Simulation summary

compound; space group; functional; E_form [eV/atom]; experiment
ScRu2Sb; Fm-3m; r2SCAN; -0.66; -
Ge₃Pb₂Y₃; Cmcm, no. 63; r2SCAN+rVV10; -0.70; -
Al₂Ir₂PPt₃; P4̄2m, no. 111; PBE; -0.55; -
BiRbS₂; P2₁/c, no. 14; r2SCAN+rVV10; -0.89; -
potassium aluminum tungstate; P3̄m1, no. 164; r2SCAN; -2.55; -
strontium peroxide; Pnma, no. 62; r2SCAN+rVV10; -2.14; SrO2 (I4/mmm): formation enthalpy = -2.22 eV/atom (298 K)
ordered Mg₀.₅Zn₀.₅O; Pna2₁, no. 33; r2SCAN; -2.25; -
TlEr2In3O9; P63cm; r2SCAN; -2.33; -